* trigonal MgHgTe₂ in P3m1, No. 156: LDA+SOC ΔE_f -0.49 eV atom⁻¹